Simulation summary

tetragonal CoScAs2 in #129 by DFT-r2SCAN -> mean Bader charge (Sc) 1.61 e, mean Bader charge (Co) -0.08 e, mean Bader charge (As) -0.77 e
Cs4LiPu3O12 in I4/m by r²SCAN+U -> mean Bader charge (Cs) 0.85 e, mean Bader charge (Li) 0.95 e, mean Bader charge (Pu) 2.70 e, mean Bader charge (O) -1.04 e
tetragonal Ga2Mg6Ca in #123 by DFT-r2SCAN -> mean Bader charge (Ca) 1.40 e, mean Bader charge (Mg) 0.55 e, mean Bader charge (Ga) -2.36 e
Ba2Cu3O2Se2 in I4/mmm by DFT-r2SCAN -> mean Bader charge (Ba) 1.47 e, mean Bader charge (Cu) 0.55 e, mean Bader charge (O) -1.28 e, mean Bader charge (Se) -1.01 e
LiCdBO3 in P-1 by DFT-r2SCAN -> mean Bader charge (Li) 0.90 e, mean Bader charge (Cd) 1.32 e, mean Bader charge (B) 2.41 e, mean Bader charge (O) -1.54 e
monoclinic CsGdN4H8 in #9 by DFT-r2SCAN -> mean Bader charge (Cs) 0.84 e, mean Bader charge (Gd) 2.14 e, mean Bader charge (N) -1.37 e, mean Bader charge (H) 0.31 e
hexagonal TiLaB4 in #191 by DFT-r2SCAN -> mean Bader charge (La) 1.02 e, mean Bader charge (Ti) 1.63 e, mean Bader charge (B) -0.66 e
Nb2VW in Fm-3m by DFT-r2SCAN -> mean Bader charge (Nb) 0.41 e, mean Bader charge (V) 0.47 e, mean Bader charge (W) -1.30 e
cubic Au4CaAs in #216 by DFT-r2SCAN -> mean Bader charge (Ca) 1.50 e, mean Bader charge (Au) -0.30 e, mean Bader charge (As) -0.32 e
Zr3VSe6 in R-3 by DFT-r2SCAN -> mean Bader charge (Zr) 1.86 e, mean Bader charge (V) 1.24 e, mean Bader charge (Se) -1.14 e
Hf4TaN4 in I4/m by DFT-r2SCAN -> mean Bader charge (Hf) 1.82 e, mean Bader charge (Ta) 0.64 e, mean Bader charge (N) -1.98 e
K2Mn(SO4)F3 in P21/c by r²SCAN+U -> mean Bader charge (K) 0.91 e, mean Bader charge (Mn) 2.00 e, mean Bader charge (S) 4.07 e, mean Bader charge (O) -1.41 e, mean Bader charge (F) -0.74 e
cubic double perovskite strontium nickel molybdate by r²SCAN+U -> mean Bader charge (Sr) 1.65 e, mean Bader charge (Ni) 1.38 e, mean Bader charge (Mo) 2.89 e, mean Bader charge (O) -1.26 e
rhombohedral SnIn2CaO6 in #146 by DFT-r2SCAN -> mean Bader charge (Ca) 1.60 e, mean Bader charge (In) 1.94 e, mean Bader charge (Sn) 2.53 e, mean Bader charge (O) -1.33 e
orthorhombic Pt4Sr3As4 in #47 by DFT-r2SCAN -> mean Bader charge (Sr) 1.45 e, mean Bader charge (Pt) -0.73 e, mean Bader charge (As) -0.36 e
orthorhombic CoDyC2 in #38 by DFT-r2SCAN -> mean Bader charge (Dy) 1.79 e, mean Bader charge (Co) 0.13 e, mean Bader charge (C) -0.96 e
Pd2RhSe2 in Ibam by DFT-r2SCAN -> mean Bader charge (Pd) 0.10 e, mean Bader charge (Rh) 0.08 e, mean Bader charge (Se) -0.14 e
CaYNi4Si4 in P4/mmm by DFT-r2SCAN -> mean Bader charge (Ca) 1.38 e, mean Bader charge (Y) 1.73 e, mean Bader charge (Ni) -0.59 e, mean Bader charge (Si) -0.19 e
CaAu2AlSi in I-4m2 by DFT-r2SCAN -> mean Bader charge (Ca) 1.46 e, mean Bader charge (Au) -1.85 e, mean Bader charge (Al) 1.86 e, mean Bader charge (Si) 0.37 e
Sr2MgAs2 in Ibam by r²SCAN+rVV10 -> mean Bader charge (Sr) 1.42 e, mean Bader charge (Mg) 1.56 e, mean Bader charge (As) -2.20 e
Mn4FeRh5 in P4/mmm by DFT-r2SCAN -> mean Bader charge (Mn) 0.81 e, mean Bader charge (Fe) 0.71 e, mean Bader charge (Rh) -0.79 e
orthorhombic Ir2MoTi3 in #65 by DFT-r2SCAN -> mean Bader charge (Ti) 1.42 e, mean Bader charge (Mo) -0.72 e, mean Bader charge (Ir) -1.77 e
orthorhombic Cs5P2Br2 in #64 by r²SCAN+rVV10 -> mean Bader charge (Cs) 0.75 e, mean Bader charge (P) -1.04 e, mean Bader charge (Br) -0.83 e
YPd4CuAl2 in R-3m by DFT-r2SCAN -> mean Bader charge (Y) 1.79 e, mean Bader charge (Pd) -1.34 e, mean Bader charge (Cu) 0.19 e, mean Bader charge (Al) 1.69 e
Ca5Mg4 in C2/m by DFT-r2SCAN -> mean Bader charge (Ca) 1.14 e, mean Bader charge (Mg) -1.43 e
triclinic ZrAg2CsCl8 in #2 by r²SCAN+rVV10 -> mean Bader charge (Cs) 0.88 e, mean Bader charge (Ag) 0.72 e, mean Bader charge (Zr) 2.45 e, mean Bader charge (Cl) -0.60 e
monoclinic BaK4Ge3O9 in #5 by DFT-r2SCAN -> mean Bader charge (K) 0.86 e, mean Bader charge (Ba) 1.61 e, mean Bader charge (Ge) 2.40 e, mean Bader charge (O) -1.36 e
hexagonal AuTi4SiC2 in #187 by DFT-r2SCAN -> mean Bader charge (Ti) 1.56 e, mean Bader charge (Au) -1.12 e, mean Bader charge (Si) -1.08 e, mean Bader charge (C) -2.02 e
hexagonal Ga2FeZr3Hf3 in #189 by DFT-r2SCAN -> mean Bader charge (Hf) 0.81 e, mean Bader charge (Zr) 1.03 e, mean Bader charge (Fe) -2.17 e, mean Bader charge (Ga) -1.68 e
Y2ScAu6 in C2/m by DFT-r2SCAN -> mean Bader charge (Y) 1.80 e, mean Bader charge (Sc) 1.70 e, mean Bader charge (Au) -0.88 e
monoclinic RhZnLa2O6 in #14 by DFT-r2SCAN -> mean Bader charge (La) 2.16 e, mean Bader charge (Zn) 1.39 e, mean Bader charge (Rh) 1.56 e, mean Bader charge (O) -1.21 e
tetragonal LaTl5Br8 in #82 by r²SCAN+rVV10 -> mean Bader charge (Tl) 0.69 e, mean Bader charge (La) 2.02 e, mean Bader charge (Br) -0.68 e